Calculated properties

amorphous In-Ga oxide (In:Ga = 3:1), O atom (bonded to 3 In at 2.07 to 2.18 Å), defect-free, quenched sample 2 by r2SCAN (remark: such values missed their lab check; a learned potential made the glass) -> C_Q(¹⁷O) 2.79 MHz, EFG asymmetry parameter η 0.68
gas-phase reaction Ir(MeCp)(chd) → Ir(chd) + MeCp, chd: 1,3-cyclohexadiene by a collision-limit estimate on ωB97M(2)//PBE0-D3(BJ) with Lindemann falloff (remark: not checked against measurements) -> log10 of the upper limit to the rate constant in s⁻¹ at 300 °C in 100 Pa of N2 -29.5
amorphous Ga-Zn oxide (Ga:Zn = 5:1), O atom (bonded to 2 Ga and 1 Zn; 3.93 Å from the defect) at interstitial H (charge -1; as H on metal; nearest metals Ga at 1.7 Å, Ga at 2.0 Å, Ga at 2.2 Å, Ga at 2.7 Å and Ga at 2.9 Å) by HSE06 on r²SCAN geometries (remark: such values missed their lab check; a learned potential made the glass; usually not the lowest form at this charge) -> C_Q(¹⁷O) 4.92 MHz
the reaction Mo(CH3C(CH2)(CH3)N)((CH3)3CN)* → Mo((CH3)3CN)* + CH3C(CH2)(CH3)N* on Mo(111) by r²SCAN+rVV10//rev-vdW-DF2 (remark: this method puts whole depositions too far uphill) -> reaction energy with each species adsorbed separately 0.59 eV
an isolated pair of neutral Rh and Re atoms, lowest electronic state found, relative to the separate atoms by scalar-relativistic MP2 (remark: not checked against measurements; lacks spin-orbit coupling, which matters here; less sure, as one determinant describes the pair poorly) -> V(r = 2 Å) -1.500 eV, V(r = 2.2 Å) -2.492 eV
gas-phase dissociation SiMe2(SH)⁻ → SiMe2⁻ + SH by ωB97M-V//ωB97X-D3(BJ) (remark: not checked against measurements) -> energy change on dissociation at 0 K 3.90 eV
Cl_O defect in a-Ga-Zn-O (Ga/Zn = 1/1), O site originally coordinated by Ga (1.79 Å) and two Zn (1.90, 1.95 Å), EF at the CBM, referenced to ½Cl2 and ½O2 by HISS (remark: a learned potential made the glass; not checked against measurements; one site in one model) -> energy required to form the defect in charge state +1 2.74 eV
gas-phase reaction ZrF4 + H2S → ZrF3(SH) + HF by transition-state theory on r²SCAN-D4//PBE0-D3(BJ) (remark: not checked against measurements; the saddle lies below the separated products; the barrier from the reactants' complex may be much higher) -> log10 of the effective first-order rate constant in s⁻¹ for 100 Pa of coreactant at 200 °C -2.4, log10 of the effective first-order rate constant in s⁻¹ for 100 Pa of coreactant at 300 °C -0.7, log10 of the effective first-order rate constant in s⁻¹ for 100 Pa of coreactant at 400 °C 0.0
a (110) superlattice of rutile TiO2 and ZrO2, 2 and 1 cation planes in turn, stress-free, space group P-1, the ideal rutile cell's axes a ≤ b by LDA (remark: the same calculation in r2SCAN+rVV10 missed its lab check; the rutile cell can't hold a distortion that may lower it; undoped rutile TiO2 comes out much too soft) -> soft-mode frequency ωs in the a direction 139 cm-1, frequency of the soft mode polarized along b 139 cm-1, soft-mode frequency (E ∥ c) 70 cm-1, soft-mode fraction of the ionic dielectric tensor component ε_ion,aa 0.51, soft-mode dielectric strength normalised to the sum over all polar phonons (E ∥ b) 0.56, Δε_soft/ε_ion along c 0.15
single W adatom on Ru(0001) with In in a quarter of its top layer by transition-state theory on r²SCAN+rVV10 with PBEsol's prefactor (remark: not checked against measurements; the slab's magnetism may be an artefact; the added element's arrangement is assumed) -> k_hop per path along the easiest direction (T = 25 °C) 6e-29 s⁻¹, k_hop per path along the easiest direction (T = 100 °C) 9.1e-21 s⁻¹, k_hop per path along the easiest direction (T = 250 °C) 1.9e-11 s⁻¹, k_hop per path along the easiest direction (T = 400 °C) 2.9e-06 s⁻¹
gas-phase ion-pair formation e⁻ + Si(OEt)2 → Si(OEt)⁺ + OEt⁻ + e⁻ by r²SCAN-D4//ωB97X-D3(BJ) (remark: not checked against measurements) -> thermochemical threshold Eth(0 K) 9.24 eV
Si-I, C(Si)–Vac(Si) center, charge -1, spin 1/2, about Cs symmetry, nucleus: Si with 4 Si at 2.35 to 2.36 Å, 5.88 Å from the atom with the most spin by HSE06 -> Voronoi spin population of the atom 0.016 electrons, Ns↑ − Ns↓ in the atom's PAW sphere 0.002 electrons, atomic p spin population ρp (PAW sphere) 0.005 electrons
CH3CHC on Al-terminated θ-CuAl2(001) by RPBE//rev-vdW-DF2 (remark: the same calculation in rev-vdW-DF2 missed its lab check) -> formation energy referenced to gas-phase CH4 and H2 3.50 eV
amorphous InGaZnO4 of low density (5.53 g/cm³), O atom (bonded to 2 Ga; 3.32 Å from the defect) at interstitial H (charge -1; as a hydroxyl; nearest metals Zn at 2.4 Å, Zn at 2.6 Å, In at 2.8 Å, Zn at 3.2 Å and In at 3.3 Å) by r2SCAN (remark: not checked against measurements; a learned potential made the glass; metals trap two of the electrons, and in HSE06 such forms are almost never as stable as charge +1; without the cell's charged background, about 0.2 eV higher per unit of positive charge; with the core hole its sign may differ) -> O 1s BE shift (initial state only) vs. mean O BE of the defect-free film -0.66 eV, defect-induced initial-state shift in the O 1s binding energy of the same atom 0.08 eV
IrO2 (110) surface, no adsorbates, etch step CHF3(g) → CHF (on 1 O) + 2 F (each on 1 Ir) (CHF3 breaking its C-F bond), 1.20 nm² supercell by r²SCAN+rVV10 -> ZPE correction to the adsorption energy before reaction 0.04 eV, zero-point correction to ΔEr, infinitely separated reactants to product 0.02 eV
isolated He⁰–Lu⁰ atom pair, lowest state found, E_int/Vnn, with Vnn the nuclear repulsion energy by scalar-relativistic r²SCAN (remark: not checked against measurements) -> screening function Φ(R = 0.8 Å) 0.0203, screening function Φ(R = 0.9 Å) 0.0150, screening function Φ(R = 1 Å) 0.0111, screening function Φ(R = 1.1 Å) 0.00814, screening function Φ(R = 1.2 Å) 0.00592, screening function Φ(R = 1.3 Å) 0.00427